{"formula": "AlNbO4", "sg": "P21212, No. 18", "xc": "r2SCAN", "formation energy from the elements [eV/atom]": -3.01}
{"formula": "Y2LuAuZn2", "sg": "P-3m1, No. 164", "xc": "r2SCAN", "DOS near EF (about ±0.2 eV) [states/eV per atom]": 0.611}
{"formula": "Al6N5As", "sg": "P31m, No. 157", "xc": "r2SCAN", "formation energy from the elements [eV/atom]": -1.29}
{"formula": "TiMo5AlAg", "sg": "Pmm2, No. 25", "xc": "HSE03", "computed band gap Eg [eV]": 0.00}